DFT results

formula; space group; case; method; result
cubic CuSSe; P213; -; r2SCAN meta-GGA; bulk elastic modulus 79 GPa
rhombohedral Al2B2O12Zr3; R-3; -; r2SCAN meta-GGA; "crystallographic density Dx 4.53 g/cm^3; decomposition energy (negative if stable) 85 meV/atom; E_coh per atom 6.97 eV atom⁻¹"
orthorhombic C2Ta2Zr; Immm; -; r2SCAN meta-GGA; net magnetic moment μ 0.00 μ_B/atom
orthorhombic CsGaHf2O6; Cmcm; -; r2SCANh; net magnetic moment μ 0.00 μ_B/atom
tetragonal HfN3ScZr; I4mm; -; r2SCAN meta-GGA; enthalpy of formation -2.04 eV atom⁻¹
trigonal Ni15O24Ti4; P-3m1; -; r2SCAN+DMFT at 600 K with no U on the anions; "threshold energy hν for an absorption coefficient of 5 per μm (insulator, DMFT) 2.4 eV; α_sol (200 nm insulator film, DMFT) 38 %; DMFT-calculated linear absorption coefficient for 633 nm light 2.4 per μm; DMFT reflectance at 633 nm 15 %"
La5Pd4S; Immm; spin-orbit: if heavy; r2SCAN meta-GGA; "logarithmic average phonon frequency ω_log in r2SCAN, including any spin-orbit correction 8.9 meV; intrinsic London penetration depth from r²SCAN, with any correction for spin-orbit coupling 78 nm; ξ0 (clean limit, r2SCAN + any SOC correction) 203 nm; relative spread of the superconducting gap over the Fermi surface (r2SCAN, with any SOC correction) 29 %; product λ⟨ω²⟩ of EPC constant and mean square phonon frequency in r2SCAN, with any SOC correction 72 meV²"
Li2HgSnTe4; I-42m; temperature: 300; Boltzmann equation in PET-MAD, on a structure that the potential relaxed and DFT didn't; "average phonon thermal conductivity at 300 K from Boltzmann transport with an ML potential 1.95 W/m-K; highest principal lattice thermal conductivity at 300 K from the Peierls–Boltzmann equation with a machine-learned force field 2.22 W/m-K; MLIP-BTE phonon thermal conductivity at 300 K, minimised over all directions 1.41 W/m-K; lattice thermal conductivity anisotropy ratio κ_max/κ_min at 300 K (BTE, machine-learned potential) 1.57; MLIP-BTE average κ_lat at 300 K with no isotope scattering 1.98 W/m-K; MLIP-BTE average phonon linewidth normalized by frequency at 300 K 2.52 %"